DFT results

PBEsol+DMFT run on V12NiSi3 in #47, neutral point defect Si_V (site 1 of 5), 32-site supercell finished: long-time d-shell moment in the paramagnet (maximum over sites) = 0.274 μ_B, largest instantaneous d-shell moment m_inst = 1.898 μ_B
PBEsol+DMFT run on ScAgCr2O8 in I-4m2, neutral O vacancy (2-fold site), 36-atom cell finished: long-time d-shell moment in the paramagnet (maximum over sites) = 1.505 μ_B, largest instantaneous d-shell moment m_inst = 2.101 μ_B